Calculated properties

* the gas-phase dissociative electron attachment e⁻ + SiMe2(NC4H8) → SiMe2⁻ + NC4H8, ligand: pyrrolidino: r²SCAN-D4//ωB97X-D3(BJ) (remark: not checked against measurements) 0 K thermochemical threshold energy 2.28 eV